Computed values

We ran PBEsol on I_Cl in trigonal KAgOsCl₆ (P312, trigonal) (site fraction 1/18) and found that its substitution energy E_sub is 0.59 eV.
When the orthorhombic AuAg₄Sn (010) surface (Amm2, orthorhombic) (t_film = 9.2 Å) is calculated with HSE06 (remark: doubtful: it includes the strain energy of another functional's geometry), the surface energy γ is 0.78 J/m².
When Hf_Zr⁰ (site 3 of 3) in orthorhombic Hf₃Zr₃CN₅ (Pmm2, orthorhombic) (24-atom simulation cell) is calculated with PBEsol, the average DOS within approximately ±0.4 eV of the Fermi level is 0.270 states/eV per atom.
When tetragonal Hf₅RuRh₄ (P4/mmm, tetragonal) is calculated with PET-MAD-S 1.6 (machine-learned potential), the compression modulus is 156 GPa.
We ran HISS on a neutral I vacancy (site 2 of 4) in a sheet of ZrTiI4 (36-atom cell) and found that its E_vac − E_VBM is 4.65 eV.
We ran PBEsol+DMFT on monoclinic MnNi₃Ga (C2/c, monoclinic) and found that its largest paramagnetic-state d-shell local moment at long times is 3.215 Bohr magnetons and its maximum short-time (τ = 0) d-shell moment is 3.442 Bohr magnetons.
When IrAuSn4 (P4/mmm) is calculated with r²SCAN+SOC, the calculated bandgap energy is 0.00 eV.
We ran r2SCAN on Nb6TeS (Pm-3) and found that its average volume per atom is 17.3 Å3/atom.
When double perovskite Ca₂AlTaO₆ is calculated with PBEsol, the average volume per atom is 11.0 Å3/atom.
When CaMgNiGe2 (I-4m2) is calculated with PBEsol, the average DOS within approximately ±0.4 eV of the Fermi level is 0.488 states/eV per atom.
When hexagonal MgZrNi (P-62m, hexagonal) is calculated with HSE06, the average DOS within approximately ±0.4 eV of the Fermi level is 0.654 states/eV per atom.
When tetragonal Hf₂Ni₂AlAs (I-42d, tetragonal) is calculated with PET-OMat-S (machine-learned potential), the formation enthalpy is -0.69 eV atom⁻¹.
We ran r2SCAN on the rhombohedral Rh₂Ni₃ (10-11) surface (R-3m, rhombohedral) (t_film = 6.7 Å) and found that its total magnetic moment per atom is 0.86 Bohr magnetons per atom.
We ran r²SCAN+D4 on Cu_Zn in monoclinic RbNaZnS₂ (C2/c, monoclinic) (site fraction 1/6) and found that its substitution energy E_sub is 1.92 eV.
We ran HISS+SOC on the (100) surface of Al5P4Sb (I-4) (13.3 Å film) (remark: doubtful: it includes the strain energy of another functional's geometry) and found that its surface energy γ is 1.55 J/m².
When the (110) surface of Hf3Cu (P4/mmm) (11.0 Å film) is calculated with MS-PBEl, the average DOS within approximately ±0.2 eV of the Fermi level is 1.199 states/eV per atom.
We ran PBEsol on Zn_In in tetragonal La₄InTe₃ (I4/mmm, tetragonal) (site fraction 1/4) and found that its substitution energy E_sub is 0.77 eV.
As measured, bulk Sc2Se3 (Fddd) has a band gap of 2.13 eV. We ran HSE06 on a (001) slab of orthorhombic scandium sesquiselenide (Sc₂Se₃) (Fddd, orthorhombic) (t_film = 5.7 Å) and found that its calculated bandgap energy is 2.17 eV.
When the tetragonal HfRuPdGa (100) surface (I-4m2, tetragonal) (t_film = 6.3 Å) is calculated with HSE06, the calculated bandgap energy is 0.00 eV.
When orthorhombic YCu₃Ga₂ (Cmmm, orthorhombic) is calculated with r²SCAN+SOC, the average DOS within approximately ±0.4 eV of the Fermi level is 0.350 states/eV per atom.
We ran MS-B86bl on SrCaRuCuZn6 (Cm) and found that its average DOS within approximately ±0.4 eV of the Fermi level is 0.434 states/eV per atom.
We ran TM on Nᵢ⁰ in hexagonal chromium dinitride (CrN₂) (P-6m2, hexagonal) (36-atom host supercell, N-rich regime) (remark: doubtful: it includes the strain energy of another functional's geometry) and found that its E_f is 7.66 eV.
We ran PBEsol on Ta6W5Mo (Immm) and found that its formation enthalpy is -0.11 eV atom⁻¹.
We ran r2SCAN on the (100) surface of LaPtGe3 (P2/m) (12.7 Å film) and found that its average DOS within approximately ±0.2 eV of the Fermi level is 0.390 states/eV per atom.